First-principles data

Formula  Space group  Method  Remark  Average bond length from Pb to its 4 closest atoms [Å]
Ba1 Ge1 Mn2 Pb1  Cmcm  DFT (PBEsol)  not the ground state  2.731
Pb1 Rh2 Si1 Y2  Imma  r2SCAN meta-GGA  -  2.798
As6 Cu2 Ge3 Pb1  P1  r2SCAN meta-GGA  -  2.712
As2 Cd2 Ge2 P2 Pb1 Sn1  P1  r2SCAN meta-GGA  -  2.818